{"formula": "amorphous In-Ga-Zn oxide (In:Ga:Zn = 2:1:3)", "case": "Zn atom (with a share of the trapped electrons; neighbours O at 1.97, 2.00 and 2.01 Å; nearest metal In at 2.65 Å; 2.88 Å from the defect) at an O vacancy holding one H (charge -1; as H on metal; the missing O was bonded to 1 Ga and 3 Zn; nearest metals Ga at 1.8 Å, Zn at 1.9 Å, Zn at 2.5 Å, Zn at 2.9 Å and Zn at 3.3 Å)", "xc": "HSE06 on r2SCAN geometries", "remark": "such values missed their lab check; a learned potential made the glass; it may ionize in a larger cell; metals trap two of the electrons, and in HSE06 such forms are almost never as stable as charge +1", "quadrupole coupling C_Q of ⁶⁷Zn [MHz]": 32.1, "field-gradient asymmetry η": 0.18}
{"formula": "hexafluorobutadiene adsorbed on fluorinated rutile TiO2(110), with 5.2 terminal F and 5.2 bridging F per nm²", "case": "coverage 0.87 per nm², intact", "xc": "r2SCAN+rVV10", "remark": "the gap nearly closes, so it's sensitive to the cell and method; the surface is metastable, as it has a lower form", "deformation energy of the surface [eV]": 0.08, "deformation energy of the adsorbate [eV]": 0.12, "interaction energy of the deformed adsorbate and surface [eV]": -0.75, "nonlocal dispersion term of the adsorption energy [eV]": -0.34}
{"formula": "amorphous InGaO_x (In/Ga = 1/2)", "case": "Ga atom (bonded to 4 O; 3.91 Å from the defect) at an O vacancy (charge +2; the missing O was bonded to 1 In and 2 Ga; nearest metals In at 2.1 Å, Ga at 2.2 Å, Ga at 2.4 Å, Ga at 3.0 Å and Ga at 3.7 Å)", "xc": "HSE06 on r2SCAN geometries", "remark": "such values missed their lab check; a learned potential made the glass; includes a lasting rearrangement of the glass", "quadrupole coupling C_Q of ⁷¹Ga [MHz]": 19.8}
{"formula": "amorphous InGaO_x (In/Ga = 1/5)", "case": "O atom (bonded to 1 In and 2 Ga at 1.83 to 2.15 Å), sample 6, generated by quenching, no defect introduced", "xc": "LAK on r2SCAN geometries", "remark": "such values missed their lab check; a learned potential made the glass", "quadrupole coupling C_Q of ¹⁷O [MHz]": 4.77}
{"formula": "one Zr atom on free-standing monolayer 1H-MoSe2 with two neighbouring empty Se columns", "xc": "RPBE on r2SCAN+rVV10 geometries", "remark": "the same calculation in r2SCAN+rVV10 missed its lab check", "energy relative to the free atom (at the transition state for passing through) [eV]": -5.15, "energy relative to an adatom on the pristine sheet (at the transition state for passing through) [eV]": -3.27}
{"formula": "As vacancy near the As-terminated GaAs(001)/Al₂O₃ interface", "case": "3.6 Å into the GaAs from interface 1, the upper As-terminated (001) face of GaAs against Al2O3, at a site bonded to 4 Ga, Fermi level at the VBM of GaAs, against grey As", "xc": "hybrid DFT (HSE06)", "remark": "one site in one model; includes a wider rearrangement of the stack; the defect moves or rebonds away from this site; not checked against measurements", "formation energy (charge +1) [eV]": 2.44}
{"formula": "gaseous SnH(CF3)", "case": "name: hydrido(trifluoromethyl)tin", "xc": "binary-encounter-Bethe (BEB) theory on G0W0 levels//ωB97X-D3(BJ)", "remark": "this method missed its lab check", "peak total electron-impact ionization cross section [Å²]": 9.34}
{"formula": "H atom transfer from adsorbed NH₂ to the Al-terminated Ni₂Al₃(101̄1) surface, leaving NH*", "xc": "rev-vdW-DF2", "remark": "this method missed its lab check", "activation barrier from the adsorbed reactant [eV]": 1.58}
{"formula": "a free-standing (-111) film of 6 cation layers cut from monoclinic (P21/c) ZrO2", "case": "with 2 H2O taken up on each face, doped with 1 Si for Zr per 44 Å² cell, dopants in the second cation layer", "xc": "r2SCAN on r2SCAN+rVV10 geometries", "remark": "not checked against measurements; sensitive to the arrangement of H", "change on doping in the vacuum-level step (face near the dopants minus far face) [eV]": -0.58}
{"formula": "amorphous GaZnO_x (Ga/Zn = 2/1)", "case": "Zn atom (bonded to 4 O; 3.98 Å from the defect) at interstitial H (charge -1; as a hydroxyl; nearest metals Ga at 2.4 Å, Zn at 2.5 Å, Ga at 2.7 Å, Zn at 2.8 Å and Ga at 2.9 Å)", "xc": "LAK on r2SCAN geometries", "remark": "such values missed their lab check; a learned potential made the glass; metals trap two of the electrons; includes a lasting rearrangement of the glass; the sign means little, as η is near 1", "quadrupole coupling C_Q of ⁶⁷Zn [MHz]": -15.4}
{"formula": "As substituting for Si at the coincidence interface of Si-terminated NiSi2(111) with Ta-terminated WC-type TaN(0001)", "case": "one solute atom per 0.88 nm², matched at 7:12 surface cells, rotated by 10.9°, TaN strained by -1% and -1%", "xc": "DFT (r2SCAN)", "remark": "not checked against measurements; an idealized interface, with no sites tried inside the TaN; the host has moments that may be an artifact; the conductor would break within itself first", "free-surface segregation energy from a substitutional site in bulk NiSi2 (negative if bound) (solute on the TaN fracture surface) [eV]": -2.83}
{"formula": "Ruddlesden-Popper Sr₅Ti₄O₁₃ supercell (2 f.u.) in which Pb replaces 2 of the Sr atoms", "case": "most stable ordering found, fully relaxed to zero stress, space group P1̄, a ≤ b in the undistorted Ruddlesden-Popper cell", "xc": "r2SCAN+rVV10", "remark": "this method missed its lab check", "soft-mode frequency along a [cm-1]": 53, "soft-mode frequency along b [cm-1]": 59, "soft-mode frequency along c [cm-1]": 66, "soft-mode share of the ionic permittivity along a": 0.16, "soft-mode share of the ionic permittivity along b": 0.11, "soft-mode share of the ionic permittivity along c": 0.35}